1. ScVFe (space group Imma): DFT (r2SCAN) 400–700 nm absorption cross section per volume of a sphere in water in the small-particle limit 14 μm²/μm³, 700–1350 nm absorption cross section per volume of a sphere in water in the small-particle limit 3.7 μm²/μm³